CH3OH(ads) → CH2OH(ads) + H(ads) on Rh(211) with 1.7 nm⁻² of preadsorbed hexafluoroacetylacetonate, 1.78 nm² cell, hfac: hexafluoroacetylacetonate by r2SCAN+rVV10//rev-vdW-DF2 (remark: the same calculation in rev-vdW-DF2 missed its lab check on clean surfaces' barriers; the layer has a lower arrangement that the search missed; the layer rearranges into a higher form than its reference, and a lower one may exist; the search may have missed a lower arrangement of the layer; the slab's lower magnetic state isn't used; the clean surface's cell may differ in width) → ETS(covered) − ETS(clean), both relative to the gas phase -0.34 eV
product-side complex of the gas-phase protolysis Ta(N(CH3)2)5 + HI = Ta(N(CH3)2)4I + HN(CH3)2, singlet by ωB97X-D3(BJ) → entropy relative to the separated reactants at 298 K and 1 bar -173.1 J/(mol K), Hirshfeld fragment charge (first reactant) 0.18 e
Au-doped Σ9 (221)[1-10] symmetric tilt grain boundary in bcc Mo, one solute atom per 0.89 nm² by PBEsol (remark: the same calculation in r2SCAN missed its lab check) → segregation energy at the most stable site, relative to a substitutional site in bulk Mo (negative = favorable segregation) -1.43 eV
clean hexagonal La2O3(0001), O atom (bonded to H and C, and to La of the surface; donating an H bond to O) of intact adsorbed acetylacetone (enol), coverage 0.83 per nm² by r2SCAN+rVV10 (remark: at best metastable, as a reacted form is lower) → oxygen–hydrogen bond length 1.00 angstrom, oxygen–carbon bond length 1.43 angstrom, O(adsorbate)-La(surface) bond distance 2.59 angstrom, H···O hydrogen-bond length (as donor) 1.62 angstrom, height above the topmost non-hydrogen atom of the adsorbate-free surface 1.8 angstrom
amorphous multicomponent oxide with In, Ga and Zn cations in a mole ratio of 10:1:1, Zn atom (bonded to 5 O; to 4 O without the defect; 2.52 Å from the defect) at an O vacancy holding two H (charge +2; as one H on metal and a hydroxyl; the missing O was bonded to 3 In and 1 Ga; nearest metals Ga at 1.8 Å, In at 2.2 Å, In at 2.5 Å, In at 2.8 Å and In at 3.6 Å) by LAK on r2SCAN geometries (remark: such values missed their lab check; a learned potential made the glass; includes a lasting rearrangement of the glass; the sign means little, as η is near 1) → zinc-67 quadrupolar coupling C_Q 17.6 MHz
bixbyite indium oxide (Ia-3, cubic), substitutional Mg on the In site, on the In site with 6 O neighbours at a mean 2.19 Å, net spin 1 μB at charge 0 and 0 μB at charge -1, in a metastable form at charge -1 by HSE06 + one-dimensional multiphonon theory (remark: the same atoms are lower as another defect; the host also self-traps holes; from an extrapolated curve; near or past the s-wave limit, so it only shows fast capture; such values missed their lab check badly, and real capture can be far faster) → hole-capture cross section of the -1 charge state at 300 K, direct multiphonon process 2.3e-13 cm², hole-capture cross section of the -1 charge state at 150 K, direct multiphonon process 5.2e-13 cm², hole-capture cross section of the -1 charge state at 450 K, direct multiphonon process 1.3e-13 cm², hole trapping coefficient at 300 K via direct multiphonon emission, trap charge state -1 prior to capture 1.2e-06 cm³/s, activation energy of the hole capture cross section near 300 K for charge state -1 -0.03 eV
wurtzite GaN (P63mc), Nb on Ga's site, charge +1, spin 1/2, about C1 symmetry, nucleus: Nb with 4 N at 1.98 to 2.05 Å, part of the defect and with the most spin by HSE06 (remark: not checked against measurements) → ⁹³Nb quadrupole coupling constant e²Qq/h -67.4 MHz, EFG asymmetry (Vxx − Vyy)/Vzz 0.35
diffusion of nitrogen atoms through the body-centred cubic tantalum lattice by PBEsol (remark: the same calculation in r2SCAN missed its lab check) → Arrhenius activation energy for diffusion, including any point-defect formation term 1.55 eV
hafnium silicate (I41/amd, tetragonal), substitutional Ti on the Hf site neighboring an interstitial H atom, charge 0, spin 1/2, about C1 symmetry, nucleus: O with 1 Si at 1.62 Å, 1 Hf at 2.11 Å and 1 Ti at 2.17 Å, 2.17 Å from the atom with the most spin by r2SCAN on HSE06 geometries (remark: in a test radical the isotropic part was over 25% off the all-electron value) → isotropic ¹⁷O hyperfine constant A_iso 2.34 MHz, axial component of the ¹⁷O hyperfine tensor, (A∥ − A_iso)/2 -0.84 MHz
Si(111), with one OH on each top Si atom, ordered monolayer of the aminosilane C12H29NSi (O-H* + R-SiMe2(NMe2) → O-SiMe2R* + HNMe2, R = octyl), 2.61 molecules per nm², 1 per cell by rev-vdW-DF2 (remark: this kind of calculation missed its lab check; such changes were mostly too negative) → work function change upon coating (vacuum level shift, no band bending) -0.20 eV
one Sn interstitial in organosilicate glass (SiCOH) with one CH3 per Si, charge 0, mean over cells by HSE06 on r2SCAN geometries (remark: not checked against measurements; the glass is a bond-switching model; a lower path may be missing) → energy barrier to migrate 10 Å from the most stable site 2.30 eV
hydroxylated (0001) slab of wurtzite ZnO (bridging OH: 5.6 nm⁻²), surface O atom (bonded to H and 2 Zn; 0.1 Å above the adsorbate-free surface's top heavy atom; one of 2 alike) beside the adsorbed product of the step O-H* + Sn(tBu)(NMe2)3 → O-Sn(tBu)(NMe2)2* + HNMe2, coverage 0.92 per nm² by HSE06 ΔSCF on r2SCAN+rVV10 geometries (remark: its lab check passed, but had no case like this; the slab has an unscreened polarization field; the slab's own field lowers the top's lines by roughly 0.2 eV against the substrate's; the product may have lower forms) → EB(O 1s) (adsorbate-free surface E_vac = 0, calibrated to one experimental line) 533.90 eV, O 1s BE shift from the substrate signal 0.79 eV